First-principles data

the hcp Ru(0001) / 3.5 S atoms per nm² / hcp Ru(0001) junction, listed from the bottom up, close-packed rows parallel
functional: r²SCAN
remark: an idealized interface
net Bader charge per area of the S: -2.1 e/nm²